crystal  symmetry  method  result
AgAl2Au4Y  No. 166  r2SCAN  mean Bader basin volume V_Bader of Y 15.4 Å³; mean Bader basin volume V_Bader of Ag 15.9 Å³; mean Bader basin volume V_Bader of Au 25.8 Å³; mean Bader basin volume V_Bader of Al 8.5 Å³
Fr2Sb2Si  No. 72  r2SCAN+rVV10  mean Bader basin volume V_Bader of Fr 48.4 Å³; mean Bader basin volume V_Bader of Si 20.4 Å³; mean Bader basin volume V_Bader of Sb 50.3 Å³